Compound; Symmetry; Functional; Result
Sn2MoO6; P42/mnm; HSE; calculated band gap 1.91 eV
KLiWO4 (lithium potassium tungstate); No. 9; r²SCAN; "hole mass (at 3° from c) 4.0 m_e; hole mass (along b) 19 m_e; hole mass (at 3° from the normal to the bc plane) 27 m_e"